DFT results

r2SCAN+rVV10 predicts that initially bare monoclinic ZrO2(-111), after replacing 6.8 O per nm² by 2 Cl each (1.33 nm² cell) (remark: a rebuilt layer, which a real surface needn't reach) has a shift of the vacuum level from the unmodified surface (against the potential deep in the slab) of 1.54 eV.
rev-vdW-DF2//r2SCAN+rVV10 predicts that 4H-SiC(0001), with one H on each top Si atom, after adsorbing 12.2 O per nm² (0.98 nm² cell) (remark: a rebuilt layer, which a real surface needn't reach; on the hexagonally stacked one of this polytype's two terraces; r2SCAN+rVV10 missed its lab check on level shifts) has a shift of the vacuum level from the unmodified surface (against the potential deep in the slab) of -2.18 eV.
RPBE//r2SCAN+rVV10 gives fluorinated ZnO(10-10) (wurtzite, rearranged, with F) following O → 2 F substitution at 4.5 sites/nm² (surface area of 1.34 nm² per cell) (remark: a rebuilt layer, which a real surface needn't reach) a shift of the vacuum level from the unmodified surface (against the potential deep in the slab) of -0.14 eV.
r2SCAN+rVV10 gives 2D MoS2 (one monolayer thick) after uptake of 2.9 Cl atoms per nm² (surface area of 1.40 nm² per cell) (remark: a rebuilt layer, which a real surface needn't reach; this coverage is unstable against its neighbours, or a lower structure was missed) a shift of the vacuum level from the unmodified surface (against the potential deep in the slab) of 0.42 eV.
rev-vdW-DF2//r2SCAN+rVV10 predicts that Si(110):H, one H on each top Si atom, after substituting F for 9.6 H per nm² (surface area of 1.25 nm² per cell) (remark: r2SCAN+rVV10 missed its lab check on level shifts) has a shift of the vacuum level from the unmodified surface (against the potential deep in the slab) of 1.68 eV.
r2SCAN+rVV10 predicts that fluorinated rutile SnO2(110), with 4.7 terminal F and 4.7 bridging F per nm², after adsorbing 0.8 HF per nm² (1.29 nm² cell) (remark: sensitive to the slab's thickness) has a shift of the vacuum level from the unmodified surface (against the potential deep in the slab) of 0.00 eV.
rev-vdW-DF2//r2SCAN+rVV10 predicts that a rearranged form of bare monoclinic HfO2(001), after adsorbing 8.5 HBr per nm² (1.05 nm² cell) (remark: a rebuilt layer, which a real surface needn't reach) has a shift of the vacuum level from the unmodified surface (against the potential deep in the slab) of 0.59 eV.
r2SCAN+rVV10 gives a rearranged configuration of a-Al2O3 with surface OH after HF adsorption at 3.6 molecules/nm² (surface area of 1.11 nm² per cell) (remark: a rebuilt layer, which a real surface needn't reach; one patch of a glass that a learned potential made) a shift of the vacuum level from the unmodified surface (against the potential deep in the slab) of 0.20 eV.
r2SCAN+rVV10 predicts that a slab of Si0.5Ge0.5(100)-(2×1) with each dimer atom's dangling bond saturated by one H and a further 0.8 O atoms adsorbed per nm² (surface area of 1.23 nm² per cell) (remark: a rebuilt layer, which a real surface needn't reach; one random arrangement of the alloy; this method missed its lab check on level shifts) has a shift of the vacuum level from the unmodified surface (against the potential deep in the slab) of 0.04 eV.
RPBE//r2SCAN+rVV10 predicts that initially bare β-Si3N4(10-10), after adsorbing 9.1 Cl per nm² (1.32 nm² cell) (remark: a rebuilt layer, which a real surface needn't reach) has a shift of the vacuum level from the unmodified surface (against the potential deep in the slab) of 0.07 eV.
r2SCAN+rVV10 gives AlN(0001), with NH2 on three in four of the top Al atoms and NH3 on the rest, after replacing 3.0 NH2 per nm² by F (1.00 nm² cell) (remark: the polar slab has an unscreened field) a shift of the vacuum level from the unmodified surface (against the potential deep in the slab) of 0.50 eV.
RPBE//r2SCAN+rVV10 predicts that hydroxylated β-Ga2O3(010) (5.8 terminal and 5.8 bridging OH/nm²) after adsorption of 4.4 HCl/nm² (surface area of 1.37 nm² per cell) has a shift of the vacuum level from the unmodified surface (against the potential deep in the slab) of 1.16 eV.
HSE06//r2SCAN+rVV10 predicts that the initially clean, siloxane-terminated α-quartz SiO2(0001) surface after adsorption of 2.8 HCl molecules per nm² (surface area of 1.44 nm² per cell) (remark: a rebuilt layer, which a real surface needn't reach) has a shift of the vacuum level from the unmodified surface (against the potential deep in the slab) of -0.13 eV.
rev-vdW-DF2//r2SCAN+rVV10 predicts that H/diamond(100), coverage 7.9 H nm⁻², adsorbed on the clean 2×1 reconstruction with symmetric dimers (surface area of 1.01 nm² per cell) (remark: r2SCAN+rVV10 missed its lab check on level shifts; r2SCAN+rVV10's magnetism here may be an artefact) has a shift of the vacuum level from the unmodified surface (against the potential deep in the slab) of -1.49 eV.
r2SCAN+rVV10 gives fluorinated bixbyite In2O3(111) (3.4 bridging F/nm²) after adsorption of 4.5 HF/nm² (surface area of 1.78 nm² per cell) (remark: a rebuilt layer, which a real surface needn't reach) a shift of the vacuum level from the unmodified surface (against the potential deep in the slab) of 0.48 eV.
r2SCAN+rVV10 gives the clean rutile TiO2(110) surface after O → 2 Br exchange at 5.2 O sites per nm² (surface area of 1.15 nm² per cell) (remark: a rebuilt layer, which a real surface needn't reach; sensitive to the slab's thickness) a shift of the vacuum level from the unmodified surface (against the potential deep in the slab) of 0.87 eV.